DFT results

1. Ni(CH3C(O)CHC(CH2)O)(acac) adsorbed on Si-terminated NiSi2(111), acac: acetylacetonate: rev-vdW-DF2 (remark: some starts fell apart, so it may be short-lived) length of the longest Ni-C bond within the adsorbed species 2.14 Å
2. Ni(CH2CHCH2)Cp adsorbed on Al/Ni-terminated NiAl(110) precovered with 2.1 CH2CHCH2 per nm², 0.94 nm² surface supercell: rev-vdW-DF2 length of the longest Ni-C bond within the adsorbed species 2.17 Å, maximum C–C bond distance in the adsorbate 1.45 Å